Simulation summary

non-crystalline InGaZnO4, H atom (neighbours Zn at 1.85 Å (which has 4 O); nearest O at 2.37 and 2.59 Å) with the most spin in its sphere at interstitial H (charge 0; as H on metal; nearest metals Zn at 1.9 Å, In at 2.7 Å, Ga at 2.9 Å, Ga at 3.2 Å and In at 3.2 Å); LAK on r2SCAN geometries (remark: a learned potential made the glass; the structure isn't a minimum in HSE06; this form is never the stable one in HSE06); A_iso(¹H) 1099 MHz; smallest-magnitude principal value of the ¹H hyperfine tensor 1094 MHz; ¹H hyperfine interaction along the principal axis of second-strongest coupling 1100 MHz; largest-magnitude principal value of the ¹H hyperfine tensor 1102 MHz